Simulation summary

monoclinic AsBi2PTi4 (P2/m, #10) | r²SCAN | formation energy -0.69 eV atom⁻¹
triclinic Hg4Pb2S3Se3 (P1, #1) | PET-OMAD-S (machine-learned potential) | volume per atom 29.0 Å3/atom
trigonal O9Sr3Ti2Zr (P-3m1, #164), +2.4% biaxial strain parallel to (0001), zero out-of-plane strain | r2SCAN+D3(BJ)-ATM | average high-frequency dielectric constant 5.115 | isotropically averaged refractive index n(λ → ∞) 2.262 | extraordinary minus ordinary refractive index -0.024
triclinic AsMg2P2SbSi2 (P1, #1) | rMS-RPBEl | volume per atom 24.0 Å3/atom